{"compound": "Al2AsSb", "space_group": "R3m", "method": "DFT (LDA)", "second-order elastic constant C13 [GPa]": 34.62, "second-order elastic constant C33 [GPa]": 125.0, "second-order elastic constant C44 [GPa]": 29.93}